Computed values

Crystal; Space group; Theory; Result
Sc4O; Pm-3m, No. 221; r2SCAN; "mean Bader basin volume (Sc) 20.5 Å³; mean Bader basin volume (O) 13.3 Å³"
BiCaO2F; P2_1/m, No. 11; r2SCAN shifted to the HSE06 gap; "onset of direct absorption at 1 per μm 4.06 eV; calculated onset above band gap 0.55 eV; onset of direct absorption at 10 per μm 4.13 eV; direct absorption at 589 nm 0.00 per μm; efficiency of an ideal solar cell 0.5 μm thick by direct absorption 0.0 %"
Au4Pt; I4/m, No. 87; r2SCAN; "interband ε2 (0.5 eV) 21; interband ε2 (0.75 eV) 7.1; interband ε2 (1 eV) 8.2; interband ε2 (1.25 eV) 12; interband ε2 (1.5 eV) 12; interband ε2 (2 eV) 14"
OsW2B2; Pnnm, No. 58; r2SCAN; "states at the Fermi level per eV per atom of its element (W 5d) 0.67; states at the Fermi level per eV per atom of its element (Os 5d) 0.74; states at the Fermi level per eV per atom of its element (B 2p) 0.095"